Q: What does GW (G0W0 from r2SCAN) give for Al2Te3 (I4_1md, tetragonal)?
A: The theoretical lowest direct band-gap energy E_dir is 3.171 eV.
Measurements on Al2Te3 (hexagonal, P63mc) find a band gap of 2.3 eV.

Q: What does DFT-PBEsol give for Mg2Be4Se3Te3 (P3m1, trigonal) (keeping the Cd2Be4Se3Te3 lattice)?
A: The theoretical lowest direct band-gap energy E_dir is 1.131 eV.

Task: estimate the r2SCAN+rVV10 result for Hf2Sn3S4Se6 (P3m1, trigonal) (+1.5% equibiaxial strain in (0001)).
Answer: theoretical lowest direct band-gap energy E_dir 1.408 eV

Q: What does HLE17 give for AgAlSe2O8 (C2/m, monoclinic)?
A: The theoretical lowest direct band-gap energy E_dir is 3.130 eV.

Q: What does DFT-HSE06 give for HgPb4Se5 (R-3m)?
A: The theoretical lowest direct band-gap energy E_dir is 0.842 eV.

Q: What does HSE12s give for Ti3PtS8 (R-3m) (at 4.5 GPa)?
A: The theoretical lowest direct band-gap energy E_dir is 0.579 eV.

Q: What does DFT-r2SCAN give for Ti3Pt2NiSi3 (P3m1, trigonal) (uniaxial ε_[11-20] = +2%, ε_⊥ = 0)?
A: The theoretical lowest direct band-gap energy E_dir is 1.362 eV.

Task: estimate the DFT-HSE06 result for In5AlP6 (Pm, monoclinic) (+1.5% equibiaxial strain in (010)).
Answer: theoretical lowest direct band-gap energy E_dir 1.503 eV, hole conductivity effective mass (directional harmonic mean) 0.218 m₀, strain energy E_s 4.826 meV atom⁻¹ and ⟨σ_∥⟩ (tension positive) 2.088 GPa